At the PET-OMat-S (machine-learned potential) level, the Tl2MnSiSe4(100) surface in I-42m, no. 121 (slab thickness = 11.9 Å) (remark: not the ground state) shows a surface energy of 0.11 J/m2. At the r²SCAN level, the (100) surface of LaPdAgSn2 in P4/nmm (6.8 Å film) shows a surface energy of 1.05 J/m2. According to PET-OMat-S (machine-learned potential), the La5Ir2Zn5(100) surface in C2/m, no. 12 (slab thickness = 11.5 Å) has a surface energy of 0.80 J/m2. According to r²SCAN+rVV10, the HfCoAl(10-10) surface in P-62m, no. 189 (slab thickness = 11.8 Å) has a surface energy of 2.65 J/m2. According to GGA-PBEsol, the Ag3Al(100) surface in C2/m, no. 12 (slab thickness = 4.0 Å) (remark: doubtful: the cells may differ in a second way, such as a distortion that only some of them made, so their differences needn't come from the stated change) has a surface energy of 1.14 J/m2. At the GGA-PBEsol level, the (100) surface of Y3CBi in P4/mbm (6.9 Å film) shows a surface energy of 1.12 J/m2. At the r²SCAN level, the triclinic CuWO4(100) surface (slab thickness = 9.3 Å) (remark: not the ground state) shows a surface energy of 3.00 J/m2. At the GGA-PBEsol level, the CoVO4(001) surface in C2/m, no. 12 (slab thickness = 17.8 Å) shows a surface energy of 0.89 J/m2. According to PET-OMat-S (machine-learned potential), the ordered MgS0.8Se0.2(100) surface in I4/mmm, no. 139 (slab thickness = 3.7 Å) has a surface energy of 0.57 J/m2. According to r²SCAN, the (010) surface of ScZnSn in Pnma (4.3 Å film) has a surface energy of 1.06 J/m2. According to LDA, the Np2Rh2In(100) surface in P4/mbm, no. 127 (slab thickness = 7.5 Å) (remark: doubtful: it includes the strain energy of another functional's geometry) has a surface energy of 1.79 J/m2. At the GGA-PBEsol level, the (0001) surface of Nb3Se4 in P63/m (5.1 Å film) shows a surface energy of 1.09 J/m2. According to vdW-DF-cx, the (101) surface of La5Ag4Cu in P4/mmm (3.6 Å film) (remark: doubtful: it includes the strain energy of another functional's geometry) has a surface energy of 1.38 J/m2. According to r²SCAN, the LaRhBN(001) surface in P4/nmm, no. 129 (slab thickness = 14.9 Å) has a surface energy of 1.03 J/m2. According to N12, the (110) surface of VWPd4 in P4/mmm (7.7 Å film) (remark: doubtful: it includes the strain energy of another functional's geometry) has a surface energy of 2.16 J/m2. At the LDA level, the ordered CuIn0.5Al0.5SSe(100) surface in C2, no. 5 (slab thickness = 5.5 Å) (remark: doubtful: it includes the strain energy of another functional's geometry) shows a surface energy of 0.90 J/m2.